DFT results

1. monoclinic PbMgSnSe3 (space group C2, no. 5): PBEsol (remark: doubtful: it relaxed to a cell whose proportions differ from the given one's by over 8%) median photon energy of the optical transitions 2.604 eV